* intermetallic MnPd₂Ga, (100)-cut slab, film thickness ca. 8 Å, Miller indices {110} in the underlying tetragonal lattice, Al substitution at the outermost Ga positions: PBEsol+DMFT theoretical energy band gap 0.00 eV
* Ti₆In₂N (titanium indium nitride) in P-3m1, (10-10) face, 5.1 Å thin film: r²SCAN+D3(BJ)-ATM theoretical energy band gap 0.00 eV
* Cd₃Zn₄O₇ (cadmium zinc oxide) in R3m, neutral zinc on the cadmium site (site 1 of 3), 42 atoms per supercell, pure elements as reference: AM05 (remark: doubtful: it includes the strain energy of another functional's geometry) formation energy E_f -1.11 eV
* intermetallic SrMgPd₂Hg in F222: r2SCAN meta-GGA cell length a 6.030 Å, b-axis lattice constant 6.035 Å, unit-cell parameter c 12.25 Å, density 7.827 g/cm³, mean distance to the closest neighbouring atom 2.819 Å, average distance from Sr to its 8 nearest neighbors 3.295 Å
* Pd₆Ge₂As in P-62m: PET-OMat-S (machine-learned potential) lowest Γ-point phonon frequency excluding acoustic modes (imaginary reported as negative) 74.72 cm⁻¹
* PbCdSnTe₃ (lead cadmium tin telluride) in Imm2, (010) face, 9.4 Å thin film: r2SCAN meta-GGA ionisation energy 4.43 eV
* intermetallic La₃RhPt₂In₃ in P31m, aluminum on the indium site, 1 of 9 replaced: r2SCAN meta-GGA DOS within ~0.4 eV of EF 0.635 states/eV per atom
* cubic Ca₂Sn in Fm-3m, (111) face, 8.6 Å thin film: DFT (PBEsol) E_surf 0.49 J/m^2
* alpha-YSF, (100) face, 3.7 Å thin film: HSE06 hybrid DFT mean distance to the closest neighbouring atom 2.451 Å, film thickness measured between the outermost atomic centers 2.994 Å, minimum interatomic distance 2.356 Å
* intermetallic LaPd₄In₂, (101)-cut slab, film thickness ~9 Å, plane indexed on the ordered lattice, Sn replacing the outermost In atoms: DFT-LDA DOS within ~0.2 eV of EF 0.460 states/eV per atom
* Rb₂VF₂Cl₄ in C2/m: CHGNet 0.3.0+D3(BJ) (machine-learned potential) (remark: without LO-TO splitting) top zone-centre optical mode 586 cm⁻¹
* TiC₂O₆ in P2₁/c: HSE06 hybrid DFT theoretical widest band gap in the vicinity of the Fermi level 3.474 eV, theoretical E_LUMO − E_HOMO 3.474 eV
* HfSn2GeO8 in P-4m2, neutral O vacancy (next to 1 Ge and 2 Sn), 24-atom cell: HSE06 hybrid DFT theoretical widest band gap in the vicinity of the Fermi level 2.122 eV, theoretical E_LUMO − E_HOMO 2.122 eV
* kotulskite (PdTe), (10-10) face, 14.4 Å thin film: DFT (PBEsol) E_surf 0.56 J/m^2
* SeS in P212121, Br substituting for S (site 2 of 2), 1 in 16: DD-r²SCANH theoretical widest band gap in the vicinity of the Fermi level 1.690 eV, theoretical E_LUMO − E_HOMO 1.690 eV, total magnetization of the cell 1 Bohr magnetons, largest local magnetic moment (spin contribution) 0.356 Bohr magnetons
* SnSbSe₃ in R-3: WC theoretical energy band gap 0.00 eV
* TiZrTaSe₆ (titanium zirconium tantalum selenide) in R3, free-standing 2D crystal, 2 monolayers: rVV10 cleavage energy Ecl 0.47 J/m^2
* intermetallic Ba₅Zn₄Cd₂ in Amm2: PET-OMat-S (machine-learned potential) formation energy from the elements -0.20 eV/atom
* cubic Ca₃PCl₃: HSE06 hybrid DFT polycrystalline longitudinal sound velocity 5.909 km s⁻¹, transverse elastic wave velocity in the polycrystal 3.523 km s⁻¹, Debye temperature from elastic wave velocities 389.6 K
* RuPdGa2 in Fm-3m, neutral Ga-on-Pd antisite, 32-atom cell, from the pure elements: DFT-LDA (remark: doubtful: it includes the strain energy of another functional's geometry) formation energy E_f 2.50 eV
* Ti13Ni2 in P-1: PET-OMat-S (machine-learned potential) V/N 16.3 A^3/atom
* NaSc2BiO6 in R3: DD-r²SCANH (remark: doubtful) theoretical widest band gap in the vicinity of the Fermi level 4.079 eV
* Cd₆S₅O in R3: optB88-vdW (remark: doubtful: it includes the strain energy of another functional's geometry) E_mix (ref. CdO and CdS, both P63mc) 22.63 meV atom⁻¹
* Rh5Pt2 in I4/mmm, (100) surface, 6.7 Å film: HSE06 hybrid DFT theoretical energy band gap 0.00 eV